* Sr<sub>2</sub>Cu<sub>3</sub>O<sub>4</sub>Cl<sub>2</sub> in No. 139: r²SCAN+U copper 3d occupation number per atom 9.2, normalized first moment of the occupied Cu 3d projected density of states about the VBM -4.14 eV, oxygen 2p occupation number per atom 5.3, normalized first moment of the occupied O 2p projected density of states about the VBM -3.32 eV, chlorine 3p occupation number per atom 5.8, normalized first moment of the occupied Cl 3p projected density of states about the VBM -3.60 eV
* TiVW in No. 74: r²SCAN color coordinate L* 82, CIELAB a* 0.00, CIELAB yellow-blue coordinate b* 5, CIELAB chroma C* 5
* K<sub>2</sub>HgThI<sub>6</sub> in No. 146: r²SCAN+rVV10 heat of formation -1.3 eV/atom
* double perovskite Sr<sub>2</sub>YbNbO<sub>6</sub>: r²SCAN shifted to the HSE06 gap direct optical absorption onset E<sub>onset</sub> at 1 μm⁻¹ 4.90 eV, theoretical onset–gap separation (E<sub>onset</sub> − E<sub>gap</sub>) 0.03 eV, direct optical absorption onset E<sub>onset</sub> at 10 μm⁻¹ 7.16 eV, optical absorption coefficient for vertical transitions at a wavelength of 589 nm 0.00 per μm, maximum theoretical PV efficiency for a 0.5-micrometer-thick absorber (direct absorption only) 0.0 %
* Sc<sub>2</sub>RhPt in No. 123: r²SCAN heat of formation -1.2 eV/atom
* TiRh<sub>5</sub>Ga<sub>2</sub> in No. 139: r²SCAN (remark: metallic, and in good metals electrons carry most of the heat) bulk modulus divided by modulus of rigidity 2.15, longitudinal speed of sound 5.94 km s⁻¹, transverse sound velocity 3.19 km s⁻¹, Debye-averaged speed of sound 3.56 km s⁻¹, T<sub>D</sub> 442 K, minimum lattice thermal conductivity 1.2 W m-1 K-1
* barium tetrathiophosphate in No. 14: r²SCAN+rVV10 E<sub>hull</sub> 0.0 meV atom⁻¹, cohesive energy E<sub>c</sub> 4.47 eV/atom, density ρ 3.64 g/cc
* SrCo<sub>2</sub>(AsO<sub>4</sub>)<sub>2</sub> in No. 2: r²SCAN+U electron mass in a direction 7° away from the perpendicular to the b–c plane 0.46 mₑ, electron effective mass at 7° from the b axis 0.47 mₑ, conduction-band effective mass at 18° from the c axis 0.58 mₑ